Computed values

MACE-MPA-0 (machine-learned potential) predicts that NbW$_6$ (C2/m) has a lowest optical phonon at the zone centre (negative if imaginary) of 96.74 cm⁻¹.
PET-MAD-S 1.6 (machine-learned potential) gives Au$_2$S$_4$SiZn (Pc) a lowest optical phonon at the zone centre (negative if imaginary) of 33.47 cm⁻¹.
DFT (PBEsol) predicts that SrFeSb2O6 (R3) has a lowest optical phonon at the zone centre (negative if imaginary) of 100.8 cm⁻¹.
DFT (PBEsol) gives orthorhombic TaCoPtAl5 (Pmm2) a lowest optical phonon at the zone centre (negative if imaginary) of 89.77 cm⁻¹.
hybrid DFT (HSE06) predicts that Al$_3$Pt$_2$U (P6/mmm) (remark: not the ground state; doubtful) has a lowest optical phonon at the zone centre (negative if imaginary) of 74.65 cm⁻¹.
hybrid DFT (HSE06) predicts that CsGd$_4$O$_8$Rb$_3$ (R$\bar{3}$m) has a lowest optical phonon at the zone centre (negative if imaginary) of 57.53 cm⁻¹.
DFT (PBEsol) gives SrAgPb (P-62m) a lowest optical phonon at the zone centre (negative if imaginary) of 53.67 cm⁻¹.
SevenNet-l3i5 (machine-learned potential) gives Cl$_7$K$_3$Si (P4/mbm) a lowest optical phonon at the zone centre (negative if imaginary) of -34.85 cm⁻¹.
MACE-MPA-0 (machine-learned potential) gives Co$_2$Ge$_4$NiRu (Pm) a lowest optical phonon at the zone centre (negative if imaginary) of 98.11 cm⁻¹.
PET-OMat-S (machine-learned potential) gives Fe$_5$GeNi$_6$ (Immm) a lowest optical phonon at the zone centre (negative if imaginary) of 119.2 cm⁻¹.
SevenNet-l3i5+D3(BJ) (machine-learned potential) gives AgBaCuSe$_2$ (Cmme) a lowest optical phonon at the zone centre (negative if imaginary) of -27.63 cm⁻¹.
MACE-MPA-0 (machine-learned potential) gives copper antimony disulphide (R3m) a lowest optical phonon at the zone centre (negative if imaginary) of 17.80 cm⁻¹.
PET-OMat-S (machine-learned potential) gives LiRuSiTa (F$\bar{4}$3m) a lowest optical phonon at the zone centre (negative if imaginary) of 213.4 cm⁻¹.
MACE-MPA-0 (machine-learned potential) gives AuCu$_2$InSn$_4$ (P$\bar{3}$m1) a lowest optical phonon at the zone centre (negative if imaginary) of 38.62 cm⁻¹.
BEEF-vdW gives Fe3Mn (P2/m) a lowest optical phonon at the zone centre (negative if imaginary) of 171.5 cm⁻¹.
In experiments on Ge2N2O (phase not stated), the refractive index is 1.8 (film, GeO2 layer nitrided by long ammonia anneal). DFT (PBEsol) predicts that Ge2N2O (Imm2) has a lowest optical phonon at the zone centre (negative if imaginary) of 178.2 cm⁻¹, a mean electronic relative permittivity of 4.148 and a long-wavelength refractive index (mean over directions) of 2.037.